{"compound": "Cd2Rh2B", "space_group": "No. 63", "method": "r²SCAN", "magnetization M [μ_B/atom]": 0.0}
{"compound": "KTP-type RbSnO5As", "method": "r²SCAN", "shear modulus G [GPa]": 42, "Young's modulus (Y) [GPa]": 106}